Formula	Case	Functional	Remark	Result
Rh(1,5-cyclooctadiene)* → Rh(cyclo[CH2CH2CHCHCH2CHCHCH])* + H* on the Rh(100) surface	cod: 1,5-cyclooctadiene	harmonic transition-state theory on optB88-vdW//rev-vdW-DF2	the same calculation in rev-vdW-DF2 missed its lab check on barriers	log10 of the forward rate constant in s⁻¹ (200 °C) 3.9; log10 of the forward rate constant in s⁻¹ (300 °C) 5.4; log10 of the forward rate constant in s⁻¹ (400 °C) 6.4; log10 of the backward rate constant in s⁻¹ (300 °C, per site at unit coverages) 5.8
the reaction SiH3N(CH3)2* → SiH2N(CH3)2* + H* on Si-terminated tetragonal MoSi2(112) precovered with 19.4 Mo per nm²	1.24 nm² cell	harmonic transition-state theory on rev-vdW-DF2	this method missed its lab check on clean surfaces' barriers; the surface itself rearranges; the layer rearranges into a lower form than its reference; an adsorbed state may be short-lived; it may split as it lands; the barrier may be far too high, as the top wasn't joined to the reactant; no saddle, as the path falls straight to the products; may be too fast, as any rise to the separated fragments isn't counted; further bonds break past the saddle	log10 of the forward rate constant in s⁻¹ (200 °C) 9.3; log10 of the forward rate constant in s⁻¹ (300 °C) 10.0; log10 of the forward rate constant in s⁻¹ (400 °C) 10.4